Calculated properties

Formula	System	Method	Remark	Transition level above valence band of amorphous InGaZnO4 (0/-2) [eV]
H added to a Ga vacancy near the interface of amorphous SiO2 on amorphous InGaZnO4	a-InGaZnO4 side of interface 1, d = 2.6 Å	TASK	one site in one model; the glass itself may hold the carrier; includes a wider rearrangement of the stack; the same calculation in HSE06 missed its lab check	0.60